DFT (PBEsol) run on AlPt2Cr in P4/mmm finished: net magnetic moment = 0.00 μB/atom
DFT (PBEsol) run on ScNiO3 in Pnma finished: net magnetic moment = 0.19 μB/atom
DFT (PBEsol) run on NiMnPd6S8 in P2/m, -0.5% axial strain in the [100] direction finished: net magnetic moment = 0.22 μB/atom
vdW-DF-C09 run on CrWSe6 in P4/nmm finished: net magnetic moment = 0.10 μB/atom
r2SCAN+SOC run on CrOF2 in P4/mmm (remark: not the ground state) finished: net magnetic moment = 0.50 μB/atom
MS-PBEl run on FeAl5V2 in Cmmm, under 10 GPa pressure finished: net magnetic moment = 0.62 μB/atom
rVV10 run on CmPt2 in Fd-3m, -0.5% axial strain in the [111] direction finished: net magnetic moment = 2.32 μB/atom
DFT (LDA) run on MnAuCoGe in F-43m finished: net magnetic moment = 1.07 μB/atom